crystal  system  functional  remark  NQCC C_Q for ¹⁷O [MHz]
underdense amorphous InGaZnO4 of density 5.24 g/cm³  O atom (bonded to 3 Ga; 3.21 Å from the defect) at an O vacancy (charge 0; the missing O was bonded to 1 In, 1 Ga and 1 Zn; nearest metals Ga at 1.5 Å, In at 1.9 Å, Zn at 3.0 Å, Zn at 3.4 Å and Zn at 3.7 Å)  HSE06 on r²SCAN geometries  such values missed their lab check; a learned potential made the glass  4.65